Q: What does r2SCAN+rVV10 give for C5H5BClNO2 (space group P2_1/c, monoclinic)?
A: The energy above hull is 311 meV/atom, the cohesive energy is 5.07 eV/atom and the density is 1.64 g/cm³.

Q: What does r²SCAN give for GaZn2PtSr (space group Imm2, orthorhombic)?
A: The mean Bader basin volume (Sr) is 18.6 Å³, the mean Bader basin volume (Pt) is 26.3 Å³, the mean Bader basin volume (Zn) is 17.7 Å³ and the mean Bader basin volume (Ga) is 19.2 Å³.